Simulation summary

At the r2SCAN-D4//PBE0-D3(BJ) level, the gas-phase reaction CH3C(CH2)CCH → CH2C(CH2)CCH + H (remark: not checked against measurements) shows a ΔH_rxn at 298 K of 348.5 kJ/mol.
According to r2SCAN+rVV10, an isolated slab with 5 metal-atom layers built from bulk ferroelectric Pca21 Hf0.5Zr0.5O2 in the (111) orientation (polar axis: c, ordering: alternate Hf and Zr planes, adsorbates: none) (remark: not checked against measurements; the k-mesh can miss a band edge) has an electron affinity from the bulk CBM at the positive polar surface of 1.81 eV and an electron affinity of the P− face measured from the bulk EC of 3.71 eV.